Calculated properties

Crystal  Case  Functional  Remark  Result
bare Ru(0001)  bis(cyclopentadienyl)dimethylhafnium adsorbed on a full inhibitor layer of butanethiol (bound by BuSH → C4H9S* + ½ H2; 5.7 per nm²), less one molecule per cell,, 1.57 nm² cell  transition-state theory on optB88-vdW//r²SCAN+rVV10  not checked against measurements; with estimated vibrations  k_B T² d ln k_des/dT for molecular desorption at 250 °C 0.78 eV; decadic logarithm of the molecular desorption rate constant in s⁻¹ at 150 °C 8.5; decadic logarithm of the molecular desorption rate constant in s⁻¹ at 250 °C 10.3; decadic logarithm of the molecular desorption rate constant in s⁻¹ at 350 °C 11.5
amorphous SiO2 with 4.1 OH/nm²  tris(methylcyclopentadienyl)yttrium adsorbed, 1.45 nm² cell, gas at 10 Pa  transition-state theory on r²SCAN+rVV10  not checked against measurements; one patch of a glass that a learned potential made; the slab has a lower form  base-10 logarithm of the equilibrium fractional coverage of the intact adsorbate at 250 °C, without reactions -3.0
bare cubic TaN(100), distorted  reaction [C5H14NSi]* + HfCl4 → Cl* + [C5H14NSi]HfCl3* at a full inhibitor layer of (dimethylamino)trimethylsilane (bound by SiMe3(NMe2) → SiC5H14N* + ½ H2; 1.9 per nm²), 1.54 nm² cell, gas at 10 Pa  transition-state theory on rev-vdW-DF2//r²SCAN+rVV10  not checked against measurements; an upper limit; from a constrained structure, not a true saddle; its electronic state is in doubt; other bonds change too; the ideal slab's distortion is peculiar to this cell; the true top may be higher; with estimated vibrations  Arrhenius activation energy for reaction from the adsorbed state (250 °C) 3.90 eV; decadic logarithm of the rate coefficient in s⁻¹ for reaction out of the adsorbed state at 250 °C -24.4; log10 of the reaction probability at 250 °C -22.3
clean (110) surface of tungsten  reaction [C4H9S]* + Si2Cl6 → Cl* + [C4H9S]Si(SiCl3)Cl2 at a full inhibitor layer of butanethiol (bound by BuSH → C4H9S* + ½ H2; 6.1 per nm²), less one molecule per cell,, 1.48 nm² cell  rev-vdW-DF2//r²SCAN+rVV10  not checked against measurements; the reference layer relaxed to a lower form  reaction energy between isolated reactants and isolated products 0.69 eV
clean TiN(100) surface  reaction [C2H2N3]* + Mo(CO)6 → [C2H2N3]Mo(CO)5* + CO at a full inhibitor layer of 1,2,4-triazole (bound by triazole → C2H2N3* + ½ H2; 5.6 per nm²), 1.78 nm² cell, gas at 10 Pa  transition-state theory on rev-vdW-DF2//r²SCAN+rVV10  not checked against measurements; from a constrained structure, not a true saddle; with estimated vibrations  common logarithm of the net per-site reaction rate in s⁻¹ at 150 °C, competition from other reactions ignored -9.7; common logarithm of the net per-site reaction rate in s⁻¹ at 250 °C, competition from other reactions ignored -8.2; common logarithm of the net per-site reaction rate in s⁻¹ at 350 °C, competition from other reactions ignored -7.2
amorphous HfO2 with 6.7 OH per nm², carrying the product of Ru(dmbd)(CO)3 → Ru(dmbd)(CO)2* + CO  reaction Ru(dmbd)(CO)2* + H2 → Ru(dmbd)(CO)(H2)* + CO, 1.19 nm² cell, gas at 10 Pa  transition-state theory on r²SCAN+rVV10  not checked against measurements; one patch of a glass that a learned potential made; the ligand could probably leave far faster unaided; the precursor's own reaction is doubtful; with estimated vibrations  log10 of the prefactor of the reaction from the adsorbed state in s⁻¹ at 250 °C 13.1; decadic logarithm of the rate coefficient in s⁻¹ for reaction out of the adsorbed state at 250 °C -5.0
bare WC(0001), W-terminated  tetrakis(ethylmethylamido)hafnium adsorbed, 0.88 nm² cell, gas at 10 Pa  transition-state theory on optB88-vdW//r²SCAN+rVV10  not checked against measurements; a lower, reacted state exists; crowded by its periodic images  base-10 logarithm of the equilibrium fractional coverage of the intact adsorbate at 250 °C, without reactions 0.0
bare Ru(0001) versus α-cristobalite SiO2(101) with 4.9 Cl per nm²  initial uptake of bis(cyclopentadienyl)ruthenium with no inhibitor, precursor at 10 Pa  transition-state theory on r²SCAN+rVV10 (no better than guessing on published processes)  this method missed its lab check on sticking probabilities; first steps on ideal surfaces, not a film's selectivity; the limits are for a further step that takes 1 s or no time; this approach missed its lab check on selectivity; uptake on Ru(0001) may be too high  lower limit of log10 of the uptake rate on Ru(0001) over that on chlorinated cristobalite (150 °C) 69.9; lower limit of log10 of the uptake rate on Ru(0001) over that on chlorinated cristobalite (250 °C) 57.4; lower limit of log10 of the uptake rate on Ru(0001) over that on chlorinated cristobalite (350 °C) 49.0; upper limit of log10 of the uptake rate on Ru(0001) over that on chlorinated cristobalite (150 °C) 75.3; upper limit of log10 of the uptake rate on Ru(0001) over that on chlorinated cristobalite (250 °C) 64.1; upper limit of log10 of the uptake rate on Ru(0001) over that on chlorinated cristobalite (350 °C) 56.4
clean (111) surface of platinum  reaction Hf(NMe2)4 → C8H23HfN4* + H* (by C-H scission; Hf(NMe2)4 = tetrakis(dimethylamido)hafnium) at a full inhibitor layer of butanal (bound by butanal → C4H7O* + ½ H2; 5.4 per nm²), less one molecule per cell,, 1.67 nm² cell  r²SCAN+rVV10  not checked against measurements; a product has no bond to the surface, and might desorb; the reference layer relaxed to a lower form  ΔE, separated reactants → adsorbed products -0.36 eV
hydroxylated hexagonal La2O3(0001), with 10.0 OH per nm²  reaction O-H* + Ru(dmbd)(CO)3 → O-Ru(CO)3(dmbd·H)* (Ru(dmbd)(CO)3 = tricarbonyl(2,3-dimethylbutadiene)ruthenium), 1.20 nm² cell, gas at 10 Pa  transition-state theory on ωB97M-V//r²SCAN+rVV10  r2SCAN+rVV10 missed its lab check on sticking probabilities; a lower path may exist; other bonds change too; the product can fall back, so it assumes a further step that takes 1 s; the slab has a lower form; the surface has many forms, and lower ones may exist; with estimated vibrations  common logarithm of the net per-site reaction rate in s⁻¹ at 150 °C, competition from other reactions ignored -25.5; common logarithm of the net per-site reaction rate in s⁻¹ at 250 °C, competition from other reactions ignored -23.8; common logarithm of the net per-site reaction rate in s⁻¹ at 350 °C, competition from other reactions ignored -22.7; common logarithm of the net per-site reaction rate in s⁻¹ at 450 °C, competition from other reactions ignored -21.8
(2×1)-O/Mo(110) with 1/2 ML of O at 3-fold sites  reaction Hf(NMe2)4 → HfC6H18N3* + C2H6N* (Hf(NMe2)4 = tetrakis(dimethylamido)hafnium) at a full inhibitor layer of butanethiol (bound by BuSH → C4H9S* + ½ H2; 5.0 per nm²), 1.82 nm² cell, gas at 10 Pa  transition-state theory on rev-vdW-DF2//r²SCAN+rVV10  not checked against measurements; from a constrained structure, not a true saddle; the final products' energy is unknown; the inhibitors move aside, over an unknown barrier; with estimated vibrations  common logarithm of the net per-site reaction rate in s⁻¹ at 150 °C, competition from other reactions ignored -78.1; common logarithm of the net per-site reaction rate in s⁻¹ at 250 °C, competition from other reactions ignored -64.6; common logarithm of the net per-site reaction rate in s⁻¹ at 350 °C, competition from other reactions ignored -55.4
hydroxylated monoclinic ZrO2(-111), with 4.5 bridging OH per nm²  reaction O-H* + MoO2(acac)2 → O-MoO(OH)(acac)2* (MoO2(acac)2 = bis(acetylacetonato)dioxomolybdenum), 1.33 nm² cell  r²SCAN+rVV10  crowded by its periodic images  H–O separation at the saddle point for the bond that forms 1.22 Å; Mo–O separation at the saddle point for the bond that forms 1.97 Å; d_TS(O–H) of the bond cleaved in the reaction 1.19 Å; lower bound for the imaginary normal-mode frequency of the first-order saddle point 1283 cm^-1
clean (0001) surface of cobalt  reaction Mo(cht)(CO)3 → C10H7MoO3* + H* (by C-H scission; Mo(cht)(CO)3 = tricarbonyl(cycloheptatriene)molybdenum), 0.84 nm² cell, gas at 10 Pa  transition-state theory on r²SCAN+rVV10  this method missed its lab check on sticking probabilities; a higher saddle may lie on the way; a lower path may exist; crowded by its periodic images; other bonds change too; with estimated vibrations  Arrhenius activation energy for reaction from the adsorbed state (250 °C) 1.00 eV; log10 of the prefactor of the reaction from the adsorbed state in s⁻¹ at 250 °C 13.1; decadic logarithm of the rate coefficient in s⁻¹ for reaction out of the adsorbed state at 250 °C 3.4; common logarithm of the rate coefficient for the reverse process (per second) at 250 °C 6.4; log10 of the reaction probability at 250 °C 0.0
amorphous MoO3, OH coverage 4.1 nm⁻² (native MoOx model)  reaction O-H* + Ru(tmm)(CO)3 → O-Ru(CO)3(tmm·H)* (Ru(tmm)(CO)3 = tricarbonyl(trimethylenemethane)ruthenium) at a full inhibitor layer of aniline (bound by aniline + OH* → C6H6N* + H2O; 2.7 per nm²), less one molecule per cell,, 1.46 nm² cell  HSE06-D3(BJ)//r²SCAN+rVV10  not checked against measurements; from a constrained structure, not a true saddle; one patch of a glass that a learned potential made  transition-state energy relative to the separated reactants 0.22 eV; transition-state energy relative to the adsorbed state 1.32 eV; shift of the transition-state energy by the inhibitor, inhibited less uninhibited surface, each at its best site 0.24 eV
amorphous WO3 with 4.1 OH per nm² (a model of tungsten's native oxide), carrying the product of O-H* + Ru(acac)3 → O-Ru(acac)2* + Hacac  reaction Ru(acac)2* + H2 → RuH(acac)* + Hacac, 1.46 nm² cell  HSE06-D3(BJ)//r²SCAN+rVV10  not checked against measurements; an approximate top, which may be no true saddle; an unconfirmed saddle; one patch of a glass that a learned potential made; the precursor's own reaction is doubtful  transition-state energy relative to the adsorbed state 1.33 eV; transition-state energy relative to the separated reactants 1.23 eV
clean (111) surface of copper  reaction 2 PC6H6O3* → PC6H6O2* + PC6H5O3* + HO* at a full inhibitor layer of phenylphosphonic acid (bound by PhPO3H2 → PC6H6O3* + ½ H2; 4.7 per nm²), 1.48 nm² cell  transition-state theory on optB88-vdW//r²SCAN+rVV10  r2SCAN+rVV10 missed its lab check on layers' densities and losses; with estimated vibrations  Arrhenius E_a,fwd at 250 °C 2.64 eV; base-10 logarithm of the forward rate constant in s⁻¹ at 250 °C -11.9; log10 of the site-normalised forward rate (s⁻¹) at 250 °C, reverse step neglected -11.9